Relaxed structures from a DFT study of interstitial H near the interface of HfO2 on In-terminated InP(001)

They can include metastable forms and reference structures, such as a clean host or a free molecule. Learned potentials proposed many of the starting structures, and made any amorphous part.

A periodic cell (H3Hf40In48O91P40, charge -1), relaxed in r2SCAN:
222
Lattice="11.8136 0 0 0 11.8136 0 -0.8021 0.7051 27.9106" pbc="T T T"
O 1.431 1.54 0.162
In 5.244 9.096 0.209
In 11.564 8.828 0.255
In 9.058 5.477 0.376
In 8.479 0.114 0.644
In 10.924 3.448 0.626
In 2.717 0.063 1.129
P 6.871 4.578 1.587
P 3.844 7.513 1.636
P 1.117 4.708 1.7
P 9.874 7.596 1.678
P 6.767 10.456 1.84
P 4.25 1.868 1.888
P 0.969 10.352 1.987
P 9.886 1.608 2.087
In 5.384 6.029 3.07
In 2.541 3.27 3.219
In 11.416 6.135 3.176
In 8.385 9.027 3.196
In 8.286 3.174 3.267
In 11.381 0.114 3.441
In 5.49 0.181 3.386
In 2.537 8.9 3.352
P 6.907 7.481 4.628
P 1.124 1.68 4.721
P 9.888 4.639 4.671
P 6.962 1.655 4.847
P 4.022 4.659 4.766
P 1.022 7.509 4.826
P 9.857 10.426 4.8
P 3.976 10.479 4.792
In 11.376 3.139 6.137
In 2.522 0.183 6.242
In 5.465 3.163 6.234
In 8.41 6.076 6.165
In 5.515 8.978 6.179
In 8.469 0.159 6.255
In 2.545 6.077 6.26
In 11.377 9.013 6.262
P 9.973 1.632 7.702
P 4.007 1.673 7.706
P 1.035 4.59 7.674
P 6.967 4.611 7.723
P 9.896 7.516 7.695
P 4.03 7.559 7.73
P 7 10.448 7.685
P 1.048 10.514 7.726
In 8.476 3.11 9.14
In 5.529 11.978 9.076
In 2.523 3.161 9.153
In 5.497 6.084 9.216
In 11.407 6.078 9.155
In 2.537 9.037 9.184
In 8.481 8.999 9.191
In 11.418 11.977 9.235
P 7.007 1.589 10.597
P 9.961 4.577 10.614
P 4.067 10.546 10.578
P 1.092 1.702 10.67
P 3.944 4.646 10.693
P 7.021 7.528 10.687
P 1.054 7.553 10.668
P 10.008 10.401 10.711
In 5.469 3.076 11.98
In 5.535 9.088 12.045
In 2.631 12.04 12.039
In -0.315 3.247 12.144
In 8.529 6.017 12.126
In 8.483 11.893 12.067
In 2.462 6.131 12.241
In 11.429 8.907 12.313
P 9.962 1.661 13.432
P 6.949 4.505 13.444
P 1.287 10.518 13.518
P 4.112 1.639 13.628
P 4.056 7.711 13.569
P 6.999 10.481 13.602
P 0.915 4.756 13.807
P 9.962 7.321 13.752
In 11.345 11.862 14.696
In 8.296 2.901 14.84
In 2.8 3.436 14.789
In 5.616 6.152 14.779
In 8.402 8.892 15.002
In 2.955 9.402 15.119
In 5.755 12.122 15.093
O 10.18 10.182 15.188
O 4.005 5.063 15.596
In 11.073 5.994 15.765
O 7.247 1.474 15.938
O 9.51 4.301 15.855
O 7.091 7.181 15.875
O 4.49 10.619 16.052
H 2.134 9.013 16.573
O -0.327 7.925 16.722
O -0.146 11.793 16.755
O 2.556 3.102 16.858
O 1.045 5.636 17.122
Hf 10.752 9.834 17.055
O 8.655 9.019 17.162
Hf 3.22 5.149 17.447
O 5.112 1.159 17.602
O 7.057 3.606 17.695
Hf 8.996 4.066 17.76
O 3.073 7.166 17.813
O 6.866 11.227 17.801
O 9.164 2.023 17.902
O 0.007 2.802 17.931
O 10.343 5.726 17.874
Hf 7.238 7.393 17.861
Hf 4.884 10.861 17.979
Hf 7.158 1.505 18.153
Hf 1.045 7.531 18.233
Hf 3.456 2.023 18.267
O 5.507 6.293 18.343
O 5.879 8.796 18.288
O 9.808 11.103 18.336
Hf 10.983 1.055 18.376
O 4.445 3.866 18.387
O 0.621 9.525 18.367
O 2.983 11.799 18.448
Hf 0.155 4.528 18.78
O 7.914 5.593 18.897
Hf 8.153 10.157 19.05
O 2.104 5.022 19.244
Hf 6.071 4.562 19.442
Hf 4.3 7.676 19.418
O 8.551 7.963 19.401
O 4.031 9.774 19.537
O 10.012 4.148 19.576
O 0.517 11.902 19.617
Hf 1.918 10.423 19.682
O 6.341 2.577 19.839
O -0.169 6.829 19.871
O 7.777 12.264 19.903
Hf 9.587 6.314 19.991
O 2.198 8.169 19.952
O 3.139 2.494 20.187
O 10.442 1.465 20.493
O 4.225 5.651 20.509
O 6.853 9.805 20.64
O 9.538 10.105 20.626
O 0.443 3.935 20.726
O 5.051 12.098 20.655
Hf 2.504 4.46 21.151
O 0.606 9.894 21.328
Hf 10.997 11.444 21.254
Hf 6.827 1.402 21.411
Hf 10.257 3.262 21.441
O 4.898 8.012 21.386
O 6.562 5.032 21.457
Hf 5.036 10.192 21.462
O 2.909 11.056 21.509
H 1.191 2.632 21.557
Hf 3.498 1.22 21.742
O 9.379 5.212 21.694
Hf 1.014 7.791 21.733
O 8.288 2.739 22.004
O 1.904 2.654 22.237
Hf 8.253 9.9 22.163
O 1.908 6.003 22.323
Hf 5.099 6.168 22.372
O 5.068 2.102 22.522
O 8.219 7.996 22.544
O 6.746 11.409 22.594
O 0.481 12.238 22.608
O 9.736 11.202 22.847
O -0.462 7.785 22.923
O 3.97 4.523 22.971
O 2.285 8.723 23.039
O -0.528 3.296 23.153
Hf 7.912 4.639 23.169
Hf 1.693 10.675 23.272
O 4.697 10.15 23.438
O 2.784 0.8 23.713
O 6.565 6.044 23.87
Hf 0.792 1.969 23.996
O 4.091 6.819 24.15
O 9.154 5.97 24.221
O 6.596 3.317 24.339
O 8.073 9.885 24.313
O 0.021 10.047 24.343
Hf 4.645 3.005 24.45
O 9.025 3.468 24.51
Hf 2.339 5.672 24.506
Hf 8.135 7.749 24.541
O 2.323 3.549 24.647
O 0.356 5.949 24.589
Hf 6.302 10.956 24.63
O 10.903 0.881 24.772
O 6.084 8.418 24.785
Hf 9.934 10.816 24.839
O 5.234 0.944 24.924
Hf 10.617 4.678 24.932
Hf -0.005 8.067 24.915
Hf 3.808 8.796 24.874
O 2.539 10.384 25.108
O 8.001 12.163 25.151
O 2.048 7.607 25.435
O 9.878 8.613 25.35
Hf 7.891 2.242 25.624
O 0.04 3.122 25.691
Hf 5.6 6.576 25.779
Hf 3.443 12.087 25.823
O 1.488 1.139 25.894
O 4.912 4.645 25.905
O 4.913 10.461 26.098
O 3.742 2.371 26.448
O 7.454 6.802 26.424
Hf -0.63 1.272 26.701
Hf 1.849 3.214 26.68
O 2.182 5.193 26.68
O 10.445 5.177 26.749
O 4.383 7.881 26.716
O 10.582 11.138 26.82
O 9.47 2.221 26.939
O 0.107 8.222 27.072
O 6.707 2.322 27.282
H 8.322 11.294 27.656
In 5.081 3.526 27.841
In 1.61 6.94 27.758
O 3.161 11.515 27.75

A periodic cell (H3Hf40In48O91P40, charge +1), relaxed in r2SCAN:
222
Lattice="11.8136 0 0 0 11.8136 0 -0.8021 0.7051 27.9106" pbc="T T T"
H 9.448 10.492 0.077
O 1.323 1.645 0.217
In 9.105 5.615 0.205
In 11.69 8.803 0.247
In 5.28 9.293 0.261
In 8.696 0.161 0.614
In 11.533 3.14 0.804
In 2.726 0.148 1.147
P 7.136 4.501 1.505
P 4.006 7.562 1.619
P 1.331 4.863 1.664
P 10.029 7.508 1.652
P 6.908 10.555 1.8
P 4.304 1.929 1.854
P 1.032 10.373 1.974
P 9.993 1.682 2.138
In 5.626 6.072 2.997
In 8.461 9.014 3.129
In 2.637 3.352 3.241
In 11.548 6.098 3.223
In 2.645 8.93 3.333
In 5.579 0.226 3.356
In 8.415 3.211 3.36
In 11.486 0.142 3.477
P 7.032 7.512 4.617
P 1.241 1.717 4.711
P 4.197 4.722 4.69
P 10.005 4.668 4.722
P 9.934 10.418 4.735
P 7.041 1.674 4.835
P 1.133 7.536 4.799
P 4.073 10.518 4.756
In 2.623 0.205 6.241
In 11.487 3.14 6.172
In 5.554 3.196 6.229
In 2.677 6.101 6.222
In 8.51 6.112 6.196
In 5.596 9.008 6.16
In 11.464 9.032 6.239
In 8.548 11.96 6.23
P 1.152 4.624 7.643
P 10.046 1.628 7.674
P 4.093 1.705 7.688
P 7.049 4.638 7.711
P 4.119 7.588 7.706
P 9.991 7.556 7.69
P 1.125 10.538 7.694
P 7.076 10.463 7.667
In 8.549 3.114 9.124
In 11.498 6.094 9.139
In 5.601 11.995 9.067
In 2.6 3.178 9.15
In 5.567 6.103 9.209
In 8.55 9.017 9.193
In 2.601 9.051 9.166
In 11.486 11.982 9.226
P 7.073 1.606 10.58
P 1.149 1.719 10.647
P 10.031 4.594 10.581
P 4.122 10.565 10.554
P 4.009 4.67 10.677
P 7.082 7.547 10.675
P 1.117 7.577 10.654
P 10.069 10.421 10.704
In 5.525 3.089 11.961
In 5.576 9.097 12.03
In 2.674 12.048 12.023
In -0.263 3.26 12.129
In 8.579 6.016 12.106
In 8.537 11.907 12.062
In 2.51 6.141 12.23
In -0.337 8.916 12.307
P 10.005 1.682 13.425
P 6.993 4.515 13.433
P 1.317 10.537 13.51
P 4.155 1.653 13.597
P 4.094 7.724 13.555
P 7.036 10.493 13.583
P 9.989 7.334 13.738
P 0.952 4.776 13.787
In 11.369 11.87 14.693
In 8.323 2.899 14.832
In 2.83 3.438 14.757
In 5.634 6.146 14.766
In 8.411 8.891 14.992
In 2.969 9.402 15.102
In 5.777 12.123 15.064
O 10.184 10.198 15.18
O 4.016 5.074 15.597
In 11.052 6.005 15.757
O 7.24 1.494 15.941
O 9.51 4.314 15.87
O 7.098 7.179 15.881
O 4.485 10.646 16.032
H 2.146 9.004 16.559
O -0.359 7.944 16.724
O 2.541 3.1 16.83
O -0.175 11.819 16.763
O 1.001 5.648 17.119
Hf 10.725 9.855 17.051
O 8.633 9.049 17.161
Hf 3.172 5.144 17.419
O 5.083 1.174 17.615
O 7.022 3.623 17.704
Hf 8.963 4.091 17.766
O 3.036 7.154 17.821
O 6.837 11.243 17.796
O 9.138 2.049 17.915
O -0.01 2.819 17.947
O 10.307 5.757 17.896
Hf 7.203 7.409 17.86
Hf 4.855 10.873 17.959
Hf 7.134 1.517 18.144
Hf 1.01 7.553 18.22
Hf 3.424 2.036 18.259
O 5.831 8.813 18.265
O 9.785 11.122 18.348
Hf 10.954 1.076 18.374
O 4.406 3.883 18.386
O 5.485 6.313 18.375
O 0.595 9.548 18.361
O 2.947 11.811 18.444
Hf 0.107 4.549 18.78
O 7.881 5.61 18.906
Hf 8.128 10.175 19.032
O 2.064 4.987 19.228
Hf 6.043 4.557 19.423
Hf 4.263 7.686 19.41
O 8.516 7.982 19.399
O 3.999 9.789 19.54
O 9.966 4.172 19.59
O 0.476 11.923 19.639
Hf 1.88 10.45 19.671
O 6.315 2.577 19.844
O -0.197 6.864 19.885
O 2.163 8.188 19.947
O 7.753 12.266 19.904
Hf 9.545 6.338 19.994
O 3.106 2.508 20.198
O 10.404 1.492 20.515
O 4.141 5.658 20.521
O 6.81 9.814 20.628
O 9.504 10.108 20.631
O 0.388 3.967 20.739
O 5.016 12.107 20.668
Hf 2.438 4.427 21.126
O 0.549 9.904 21.343
Hf 10.939 11.465 21.253
Hf 6.803 1.398 21.404
O 4.873 8.003 21.388
Hf 4.991 10.199 21.436
H 1.137 2.547 21.529
Hf 10.228 3.293 21.454
O 6.506 5.006 21.466
O 2.845 11.09 21.502
Hf 3.459 1.225 21.748
O 9.315 5.234 21.718
Hf 0.971 7.809 21.697
O 8.255 2.748 22.04
Hf 8.206 9.887 22.139
O 1.822 2.621 22.225
O 1.791 5.982 22.34
Hf 5.035 6.142 22.338
O 5.043 2.085 22.532
O 8.18 7.968 22.525
O 6.722 11.406 22.605
O 0.408 12.254 22.635
O -0.48 7.725 22.93
O 9.67 11.202 22.857
O 3.887 4.475 22.966
O 2.305 8.758 22.963
O -0.61 3.325 23.199
Hf 7.879 4.624 23.157
Hf 1.623 10.684 23.255
O 4.631 10.192 23.418
O 2.733 0.819 23.736
O 6.515 6.034 23.861
Hf 0.675 2.012 23.991
O 4.004 6.745 24.115
O 6.574 3.268 24.323
O 9.083 5.957 24.325
O 8.009 9.842 24.291
O -0.059 10.02 24.311
Hf 4.628 2.984 24.416
Hf 2.173 5.653 24.397
Hf 8.022 7.744 24.506
O 8.985 3.454 24.579
O 2.156 3.558 24.633
Hf 6.24 10.911 24.617
O 10.826 0.899 24.786
O 0.149 5.887 24.803
O 5.951 8.419 24.752
Hf 3.727 8.782 24.757
Hf 9.864 10.788 24.831
O 5.214 0.919 24.934
Hf -0.131 8.041 24.901
O 2.47 10.376 25.095
O 1.941 7.596 25.246
O 7.958 12.056 25.24
Hf 10.39 4.695 25.258
O 9.782 8.578 25.393
Hf 7.837 2.162 25.61
Hf 5.473 6.528 25.717
O -0.093 3.21 25.834
Hf 3.392 12.086 25.781
O 1.411 1.194 25.935
O 4.957 4.586 25.929
O 4.84 10.433 26.1
O 3.696 2.381 26.379
O 7.323 6.864 26.398
O 2.214 5.222 26.637
O 4.139 7.749 26.626
Hf -0.64 1.19 26.699
Hf 1.835 3.264 26.652
O 10.644 11.063 26.777
O 9.406 2.047 26.961
O 0.203 8.194 27.054
O 9.784 5.068 27.176
O 6.722 2.258 27.286
In 2.009 7.169 27.489
O 3.134 11.603 27.744
In 5.111 3.469 27.816

A periodic cell (H3Hf40In48O91P40, charge +1), relaxed in r2SCAN:
222
Lattice="11.8136 0 0 0 11.8136 0 -0.8021 0.7051 27.9106" pbc="T T T"
O 1.319 1.637 0.213
In 9.127 5.603 0.205
In 11.666 8.826 0.198
In 5.261 9.26 0.243
In 8.66 0.128 0.605
In 11.499 3.097 0.756
In 2.72 0.134 1.136
P 7.151 4.5 1.514
P 1.295 4.83 1.643
P 10.033 7.516 1.636
P 3.992 7.551 1.635
P 4.294 1.923 1.844
P 6.89 10.522 1.797
P 1.017 10.363 1.956
P 9.969 1.649 2.115
In 5.617 6.057 3.001
In 8.454 8.996 3.13
In 2.615 3.34 3.228
In 11.542 6.088 3.206
In 5.569 0.214 3.345
In 2.62 8.922 3.33
In 8.417 3.189 3.359
In 11.473 0.129 3.463
P 7.023 7.499 4.619
P 1.225 1.705 4.704
P 4.18 4.705 4.683
P 10 4.658 4.713
P 9.925 10.408 4.733
P 4.059 10.509 4.747
P 7.029 1.66 4.83
P 1.119 7.522 4.796
In 2.61 0.195 6.234
In 11.479 3.132 6.168
In 5.541 3.183 6.224
In 2.667 6.09 6.219
In 8.502 6.096 6.193
In 5.584 9.001 6.156
In 11.452 9.02 6.237
In 8.537 11.95 6.229
P 1.143 4.614 7.644
P 10.036 1.621 7.672
P 4.08 1.694 7.685
P 7.038 4.625 7.706
P 9.98 7.544 7.688
P 4.11 7.578 7.703
P 1.115 10.527 7.691
P 7.064 10.453 7.668
In 8.541 3.108 9.123
In 11.488 6.085 9.139
In 5.588 11.987 9.066
In 2.591 3.167 9.152
In 5.559 6.094 9.206
In 2.592 9.043 9.164
In 8.542 9.007 9.192
In 11.478 11.974 9.224
P 7.062 1.599 10.577
P 10.021 4.588 10.585
P 4.11 10.557 10.558
P 1.138 1.71 10.65
P 4.001 4.662 10.676
P 7.076 7.536 10.675
P 1.11 7.569 10.654
P 10.062 10.412 10.704
In 5.519 3.085 11.962
In 5.572 9.089 12.026
In 2.662 12.04 12.03
In -0.269 3.256 12.134
In 8.574 6.011 12.116
In 8.527 11.903 12.056
In 2.5 6.13 12.23
In -0.34 8.909 12.308
P 9.989 1.681 13.422
P 6.985 4.51 13.441
P 4.089 7.714 13.549
P 1.303 10.534 13.529
P 4.144 1.651 13.596
P 7.029 10.487 13.579
P 0.942 4.774 13.794
P 9.983 7.336 13.75
In 11.337 11.863 14.696
In 8.309 2.89 14.844
In 2.827 3.441 14.759
In 5.625 6.141 14.771
In 8.41 8.903 15.003
In 2.967 9.388 15.099
In 5.768 12.119 15.055
O 10.158 10.207 15.216
O 4.007 5.073 15.605
In 11.032 6.011 15.776
O 7.238 1.47 15.943
O 9.501 4.307 15.876
O 7.103 7.193 15.873
O 4.49 10.621 16.024
H 2.147 8.942 16.551
O -0.389 7.971 16.742
O 2.538 3.089 16.823
O -0.252 11.838 16.774
O 0.982 5.683 17.142
Hf 10.703 9.864 17.096
O 8.642 9.109 17.19
Hf 3.178 5.121 17.445
O 5.093 1.151 17.619
O 7.024 3.59 17.695
Hf 8.956 4.065 17.772
O 6.851 11.23 17.81
O 9.136 2.01 17.903
O -0.03 2.867 17.927
O 10.268 5.761 17.905
O 3.032 7.128 17.854
Hf 7.17 7.371 17.858
Hf 4.86 10.856 17.95
Hf 7.131 1.502 18.155
Hf 1.018 7.585 18.206
Hf 3.427 2.023 18.251
O 5.83 8.8 18.267
Hf 10.973 1.132 18.378
O 4.434 3.85 18.361
O 5.472 6.294 18.367
O 0.601 9.581 18.359
O 2.954 11.787 18.394
O 9.901 11.074 18.596
Hf 0.098 4.585 18.798
O 7.856 5.569 18.916
Hf 8.099 10.136 19.05
O 2.076 4.842 19.211
Hf 4.259 7.671 19.437
O 8.464 7.93 19.376
Hf 6.021 4.545 19.453
O 4.003 9.791 19.543
O 9.948 4.15 19.595
Hf 1.899 10.476 19.661
O 0.528 11.983 19.65
O 6.347 2.567 19.854
O -0.188 6.861 19.861
O 2.161 8.201 19.945
O 7.777 12.225 19.941
Hf 9.527 6.316 19.982
O 3.132 2.476 20.176
O 10.393 1.486 20.489
O 4.165 5.628 20.519
O 6.78 9.791 20.629
O 9.45 9.868 20.659
O 5.026 12.12 20.684
O 0.334 4.054 20.774
Hf 10.788 11.321 21.018
Hf 2.334 4.307 21.165
O 0.507 9.913 21.309
Hf 6.813 1.395 21.424
O 4.846 8.01 21.402
Hf 4.968 10.222 21.438
Hf 10.247 3.279 21.462
O 6.513 5.004 21.488
O 2.817 11.131 21.484
H 0.788 1.022 21.669
O 9.321 5.237 21.716
Hf 0.973 7.783 21.678
Hf 3.464 1.28 21.787
O 8.261 2.751 22.052
Hf 8.155 9.854 22.162
O 1.97 2.651 22.296
Hf 5.03 6.141 22.34
O 1.823 5.992 22.352
O 0.364 12.37 22.413
O 5.067 2.125 22.558
O 8.118 7.949 22.556
O 6.703 11.394 22.609
O 9.693 11.191 22.751
O -0.476 7.73 22.915
O 2.292 8.787 22.942
O 3.923 4.535 23.078
O -0.575 3.406 23.215
Hf 7.888 4.652 23.158
Hf 1.618 10.67 23.23
O 4.616 10.21 23.424
O 2.643 0.734 23.731
O 6.518 6.055 23.881
Hf 0.779 2.151 23.96
O 4.032 6.813 24.129
O -0.062 10.056 24.239
O 9.101 5.984 24.331
O 8.04 9.875 24.293
Hf 4.659 3.041 24.447
O 6.602 3.302 24.364
Hf 2.228 5.689 24.402
O 9.019 3.474 24.547
Hf 8.044 7.768 24.541
Hf 6.239 10.93 24.62
O 10.945 0.904 24.699
O 2.207 3.597 24.69
O 0.182 5.925 24.802
O 5.991 8.482 24.787
Hf 3.739 8.821 24.784
Hf 9.893 10.837 24.761
O 5.18 0.919 24.913
Hf -0.106 8.056 24.88
O 2.44 10.372 25.097
Hf 10.429 4.712 25.219
O 1.963 7.626 25.249
O 7.981 12.117 25.161
O 9.817 8.616 25.375
Hf 7.889 2.201 25.614
Hf 5.491 6.565 25.724
O -0.038 3.246 25.823
Hf 3.377 12.094 25.772
O 1.461 1.248 25.952
O 4.982 4.63 25.969
O 4.824 10.449 26.093
O 3.733 2.405 26.4
O 7.341 6.89 26.412
Hf -0.586 1.207 26.631
O 4.163 7.798 26.65
Hf 1.872 3.292 26.704
O 2.239 5.255 26.659
O 10.648 11.092 26.72
O 9.476 2.086 26.927
O 0.207 8.22 27.034
O 9.789 5.065 27.145
O 6.749 2.259 27.281
In 1.997 7.186 27.502
O 3.124 11.584 27.736
In 5.141 3.475 27.83
H 8.579 11.21 27.844

A periodic cell (H3Hf40In48O91P40, charge +1), relaxed in r2SCAN:
222
Lattice="11.8136 0 0 0 11.8136 0 -0.8021 0.7051 27.9106" pbc="T T T"
O 1.318 1.659 0.18
In 9.089 5.636 0.233
In 11.675 8.837 0.222
In 5.259 9.278 0.244
In 8.663 0.144 0.596
In 11.51 3.103 0.802
In 2.708 0.151 1.125
P 7.126 4.496 1.509
P 3.99 7.559 1.627
P 1.302 4.843 1.659
P 10.031 7.531 1.651
P 4.294 1.924 1.842
P 6.891 10.537 1.794
P 1.023 10.374 1.969
P 9.965 1.65 2.127
In 5.608 6.062 2.998
In 8.447 9.008 3.133
In 2.623 3.342 3.232
In 11.537 6.096 3.215
In 5.564 0.219 3.344
In 2.626 8.929 3.332
In 8.404 3.196 3.356
In 11.469 0.129 3.474
P 7.017 7.502 4.616
P 1.224 1.708 4.705
P 4.18 4.71 4.688
P 9.992 4.66 4.712
P 9.92 10.408 4.739
P 7.025 1.663 4.83
P 1.119 7.529 4.798
P 4.061 10.512 4.751
In 2.608 0.196 6.235
In 11.473 3.132 6.165
In 5.539 3.183 6.225
In 2.662 6.093 6.219
In 8.495 6.098 6.191
In 5.581 9 6.156
In 11.449 9.021 6.24
In 8.533 11.953 6.229
P 1.139 4.613 7.638
P 10.033 1.621 7.671
P 4.078 1.693 7.686
P 7.034 4.625 7.707
P 9.976 7.542 7.687
P 4.106 7.579 7.702
P 1.113 10.528 7.691
P 7.062 10.453 7.665
In 8.534 3.103 9.121
In 2.586 3.167 9.147
In 11.483 6.08 9.135
In 5.586 11.983 9.065
In 5.552 6.091 9.204
In 2.589 9.043 9.163
In 8.536 9.006 9.188
In 11.475 11.974 9.221
P 7.057 1.596 10.579
P 1.137 1.708 10.647
P 10.018 4.58 10.58
P 1.106 7.563 10.647
P 4.11 10.554 10.556
P 3.994 4.658 10.675
P 7.067 7.536 10.669
P 10.057 10.41 10.696
In 5.507 3.076 11.962
In 5.563 9.082 12.03
In 2.664 12.04 12.026
In -0.277 3.245 12.129
In 8.561 6.002 12.098
In 8.526 11.897 12.054
In 2.499 6.132 12.227
In -0.349 8.901 12.295
P 9.992 1.668 13.424
P 6.975 4.506 13.43
P 1.309 10.515 13.502
P 4.136 1.65 13.607
P 4.084 7.706 13.557
P 7.027 10.482 13.574
P 9.974 7.322 13.724
P 0.939 4.766 13.788
In 11.356 11.844 14.677
In 8.309 2.894 14.826
In 2.818 3.442 14.776
In 5.622 6.131 14.778
In 8.398 8.877 14.982
In 2.96 9.387 15.101
In 5.774 12.115 15.055
O 10.18 10.169 15.172
O 4.011 5.062 15.626
In 11.049 5.994 15.732
O 7.243 1.479 15.93
O 9.497 4.3 15.866
O 7.099 7.163 15.874
O 4.496 10.617 16.013
H 2.156 9.005 16.575
O -0.335 7.914 16.712
O -0.168 11.781 16.744
O 2.53 3.098 16.849
Hf 10.726 9.819 17.04
O 1.023 5.619 17.115
O 8.644 9.014 17.154
Hf 3.19 5.121 17.461
O 5.097 1.146 17.59
O 7.043 3.612 17.696
Hf 8.985 4.062 17.767
O 3.046 7.139 17.825
O 6.85 11.221 17.773
O 9.138 2.023 17.913
O -0.056 2.812 17.888
O 10.327 5.729 17.871
Hf 7.226 7.381 17.854
Hf 4.868 10.849 17.937
Hf 7.134 1.502 18.133
Hf 3.434 1.999 18.238
Hf 1.026 7.531 18.225
Hf 10.949 1.04 18.342
O 5.859 8.79 18.265
O 9.785 11.099 18.33
O 4.423 3.851 18.397
O 5.499 6.292 18.36
O 0.581 9.516 18.373
O 2.952 11.777 18.401
Hf 0.131 4.534 18.71
O 7.907 5.581 18.912
Hf 8.123 10.155 19.025
O 2.049 4.981 19.283
Hf 6.056 4.553 19.437
Hf 4.286 7.679 19.401
O 8.535 7.955 19.398
O 4.008 9.773 19.515
O 10.027 4.174 19.61
O 0.489 11.922 19.612
Hf 1.892 10.435 19.656
O 6.323 2.576 19.834
O -0.178 6.791 19.888
O 2.174 8.173 19.944
O 7.735 12.248 19.891
Hf 9.562 6.312 20.006
O 3.081 2.458 20.145
O 10.381 1.455 20.473
O 4.213 5.618 20.521
O 6.808 9.8 20.619
O 9.502 10.091 20.616
O 5.006 12.105 20.647
H 0.734 2.744 20.716
O 0.45 3.671 20.66
Hf 2.555 4.355 21.196
Hf 10.954 11.441 21.231
O 0.552 9.879 21.323
Hf 6.75 1.368 21.388
O 4.866 8.008 21.375
Hf 4.982 10.212 21.429
Hf 10.108 3.212 21.461
O 6.555 5.029 21.477
O 2.847 11.065 21.479
O 9.323 5.207 21.727
Hf 0.996 7.783 21.698
Hf 3.398 1.237 21.764
O 8.211 2.719 22.053
Hf 8.204 9.885 22.127
O 2.062 2.707 22.321
O 1.777 5.918 22.327
Hf 5.087 6.176 22.346
O 5.023 2.088 22.52
O 8.175 7.972 22.536
O 6.704 11.391 22.587
O 0.451 12.263 22.57
O 9.671 11.214 22.822
O -0.464 7.717 22.923
O 3.977 4.529 22.969
O 2.306 8.734 22.965
O -0.585 3.281 23.08
Hf 7.885 4.656 23.181
Hf 1.627 10.674 23.245
O 4.624 10.189 23.414
O 2.721 0.726 23.733
Hf 0.772 2.069 23.87
O 6.53 6.059 23.882
O 4.013 6.772 24.123
O 6.592 3.293 24.331
O 9.089 5.985 24.344
O 8.017 9.869 24.281
O -0.065 10.033 24.283
Hf 4.637 3.008 24.402
Hf 2.179 5.684 24.411
O 9.029 3.481 24.547
Hf 8.026 7.776 24.525
Hf 6.235 10.929 24.608
O 10.846 0.914 24.717
O 2.229 3.61 24.655
O 0.148 5.908 24.813
O 5.967 8.442 24.763
Hf 3.73 8.798 24.771
Hf 9.874 10.827 24.802
O 5.198 0.926 24.907
Hf -0.13 8.062 24.896
O 2.454 10.36 25.109
O 7.961 12.096 25.199
Hf 10.387 4.734 25.305
O 1.942 7.612 25.266
O 9.788 8.606 25.392
Hf 7.875 2.192 25.601
Hf 5.476 6.55 25.733
O -0.056 3.25 25.76
Hf 3.384 12.089 25.767
O 1.434 1.232 25.896
O 4.969 4.608 25.937
O 4.84 10.449 26.092
O 3.715 2.387 26.382
O 7.327 6.886 26.413
Hf -0.612 1.226 26.61
Hf 1.851 3.281 26.643
O 4.152 7.78 26.642
O 2.214 5.247 26.651
O 10.653 11.105 26.751
O 9.449 2.113 26.931
O 0.187 8.21 27.05
O 9.771 5.088 27.203
O 6.739 2.264 27.267
In 1.984 7.18 27.506
O 3.114 11.592 27.732
In 5.118 3.467 27.804
H 8.591 11.216 27.869
